Simulation summary

- the product complex of the gas-phase ligand exchange RhCl3 + BBr3 → RhBrCl2 + BBr2Cl, singlet: ωB97X-D3(BJ) internuclear distance R(Rh–Br) of the additional bond between the two reactant fragments 2.58 angstrom, Rh-Br MBO (additional reactant–reactant bond) 0.50, sum of Hirshfeld charges on the atoms of the first reactant -0.21 e